Co3Pt2Si5 (P4/mmm) by HSE06 -> average volume per atom 12 Å3/atom